Calculated properties

Within optB88-vdW//r2SCAN+rVV10, the reaction O-H* + MoO2Cl2 → O-MoO2Cl* + HCl on rutile SnO2(110) terminated by 4.7 terminal and 4.7 bridging OH groups per nm² (1.29 nm² cell) (remark: r2SCAN+rVV10 missed its lab check on barriers; sensitive to the slab's thickness) is found to have an activation barrier (from the adsorbed state) of 0.72 eV and a transition-state energy (relative to the separated reactants) of -0.14 eV.

Within r2SCAN+rVV10, TiI4 adsorbed on a full inhibitor layer of butanethiol (bound by BuSH → C4H9S* + ½ H2; 5.7 per nm²) on bare Ru(0001) (1.57 nm² cell) is found to have a shortest distance from the molecule's I to an inhibitor's H of 3.09 Å, a height of the precursor's Ti above the undisturbed layer's top heavy atom of 3.2 Å and a net Bader charge of the adsorbed molecule of -0.36 e.

The reaction O-H* + MoOCl4 → O-MoOCl3* + HCl on aminated monoclinic HfO2(001), with 3.8 bridging NH2 and 3.8 bridging OH per nm² (1.06 nm² cell) was studied in r2SCAN+rVV10 (remark: this method missed its lab check on barriers; a higher saddle may lie on the way; an unconfirmed saddle; the slab has a lower form), where its activation barrier (from the adsorbed state) equals 0.30 eV and its transition-state energy (relative to the separated reactants) equals -1.03 eV.

Bis(ethylcyclopentadienyl)ruthenium adsorbed on a full inhibitor layer of ethanethiol (bound by EtSH → C2H5S* + ½ H2; 5.0 per nm²) on bare TiN(100) (1.78 nm² cell, gas at 10 Pa) was studied in transition-state theory on optB88-vdW//r2SCAN+rVV10 (remark: not checked against measurements; with estimated vibrations), where its log10 of the equilibrium fractional coverage by the intact molecule, ignoring reactions (250 °C) equals -7.5.

Within optB88-vdW//r2SCAN+rVV10, the reaction Hf(OtBu)4 → Hf(OtBu)3* + OtBu* (Hf(OtBu)4 = tetrakis(tert-butoxo)hafnium) at a full inhibitor layer of butanethiol (bound by BuSH → C4H9S* + ½ H2; 6.1 per nm²) on bare W(110) surface (1.48 nm² cell) (remark: not checked against measurements; a surface atom is drawn up, over an unknown barrier; from a constrained structure, not a true saddle) is found to have a transition-state energy (relative to the separated reactants) of 9.22 eV, an activation barrier (from the adsorbed state) of 10.14 eV and a shift of the transition-state energy by the inhibitor (inhibited less uninhibited surface, each at its best site) of 11.64 eV.

Within optB88-vdW//r2SCAN+rVV10, (cyclopentadienyl)tris(dimethylamido)hafnium adsorbed on a full inhibitor layer of (dimethylamino)dimethyl(octyl)silane (bound by SiMe2(nOct)(NMe2) + H* → SiC10H23* + C2H7N; 2.8 per nm²) on a-SiO2 (4.1 OH/nm²) (1.45 nm² cell) (remark: not checked against measurements; one patch of a glass that a learned potential made; the slab has a lower form) is found to have a molecular adsorption energy (negative if bound) of -1.44 eV.

Within transition-state theory on r2SCAN+rVV10, the reaction [C3H3N2]* + Ru(tmm)(CO)3 → [C3H3N2]Ru(tmm)(CO)2* + CO (Ru(tmm)(CO)3 = tricarbonyl(trimethylenemethane)ruthenium) at a full inhibitor layer of imidazole (bound by imidazole → C3H3N2* + ½ H2; 6.1 per nm²), less one molecule per cell, on bare Cu(111) surface (1.48 nm² cell, gas at 10 Pa) (remark: not checked against measurements; a higher saddle may lie on the way; a spectator ligand has slipped on or left its metal; an unconfirmed saddle; the separated products may be too high; with estimated vibrations) is found to have a log10 of the net rate per site in s⁻¹, ignoring competing reactions (150 °C) of -22.7, a log10 of the net rate per site in s⁻¹, ignoring competing reactions (250 °C) of -18.6 and a log10 of the net rate per site in s⁻¹, ignoring competing reactions (350 °C) of -15.7.

The reaction Mo(CO)6 → Mo(CO)5* + CO* at a full inhibitor layer of acetic acid (bound by AcOH → C2H3O* + O* + ½ H2; 3.9 per nm²) on bare Mo(110) surface (1.54 nm² cell, gas at 10 Pa) was studied in transition-state theory on optB88-vdW//r2SCAN+rVV10 (remark: not checked against measurements; from a constrained structure, not a true saddle; other bonds change too; with estimated vibrations), where its log10 of the rate constant of the reaction from the adsorbed state in s⁻¹ (250 °C) equals -3.2.

The reaction Ru(cymene)(chd·H)* + H2 → Ru(chd·H)(H2)* + cymene (with the co-reactant's H-H bond parted) on non-crystalline Ta2O5 (OH coverage 4.7 nm⁻²) carrying the adduct of O-H* + Ru(cymene)(chd) → O-Ru(cymene)(chd·H)* (1.27 nm² cell, gas at 10 Pa) was studied in transition-state theory on rev-vdW-DF2//r2SCAN+rVV10 (remark: not checked against measurements; a lower path may exist; an approximate top, which may be no true saddle; an unconfirmed saddle; one patch of a glass that a learned potential made; the slab has a lower form; with estimated vibrations), where its log10 of the rate constant of the reaction from the adsorbed state in s⁻¹ (250 °C) equals 0.7.

The reaction C4H9S* → C4H8 + SH* at a full inhibitor layer of butanethiol (bound by BuSH → C4H9S* + ½ H2; 5.7 per nm²) on bare Ir(111) surface (1.59 nm² cell) was studied in r2SCAN+rVV10 (remark: a structure isn't fully relaxed), where its H-S distance at the transition state (a bond that the reaction forms) equals 1.61 Å, its S-C distance at the transition state (a bond that the reaction breaks) equals 3.46 Å, its C-H distance at the transition state (a bond that the reaction breaks) equals 1.37 Å and its lower bound on the transition state's imaginary frequency equals 678 cm-1.

Dimethylbis(methylcyclopentadienyl)hafnium adsorbed on amorphous MoO3 with 4.1 OH per nm² (a model of molybdenum's native oxide) (1.46 nm² cell, gas at 10 Pa) was studied in transition-state theory on optB88-vdW//r2SCAN+rVV10 (remark: not checked against measurements; one patch of a glass that a learned potential made), where its log10 of the equilibrium fractional coverage by the intact molecule, ignoring reactions (250 °C) equals -3.6.

Within r2SCAN+rVV10, H2 adsorbed on a full inhibitor layer of trimethoxy(propyl)silane (bound by Si(nPr)(OMe)3 → SiC5H13O2* + CH3O*; 1.3 per nm²) on bare C54-TiSi2(001) (1.57 nm² cell) (remark: the slab has a lower form) is found to have a change in the cell's dipole moment on adsorption (positive if its positive end points outward) of -0.08 e Å, a change in work function on adsorption of 0.09 eV, a zero-point correction to the adsorption energy of 0.12 eV and a harmonic entropy of adsorption (250 °C, 1 bar) of -111 J/(mol K).

Within HSE06-D3(BJ)//r2SCAN+rVV10, the reaction C6H11O* + H2O → C6H12O + OH* at a full inhibitor layer of 3-hexyne (bound by hexyne + H* → C6H11*; 2.8 per nm²) on wz-CoO(0001) with 5.7 bridging OH nm⁻², as a model of the native oxide on cobalt (1.40 nm² cell) (remark: r2SCAN+rVV10 missed its lab check on layers' densities and losses; a higher saddle may lie on the way; includes a rearrangement of the surface; the top comes before the co-reactant splits) is found to have an activation barrier (from the adsorbed state) of 1.29 eV.

The reaction Si-H* + MoF6 → Si-F* + MoHF5 on (0001) face of 4H-SiC with a single hydrogen atom on every outermost silicon (0.98 nm² cell) was studied in r2SCAN+rVV10 (remark: on the hexagonally stacked one of this polytype's two terraces), where its Bader charge of the reacting Si atom at the transition state equals 2.85 e, its Bader charge of the reacting H atom at the transition state equals -0.50 e, its Bader charge of the reacting Mo atom at the transition state equals 3.07 e and its Bader charge of the reacting F atom at the transition state equals -0.73 e.